NaRb2As in P63/mmc, substitutional Ge on the As site, 1 in every 8 substituted by r2SCAN+D3(BJ) -> substitution energy 2.18 eV
(100) W4Ta surface in I4/m, t_film = 17.8 Å by LDA -> density of states within about 0.2 eV of the Fermi energy 0.631 states/eV per atom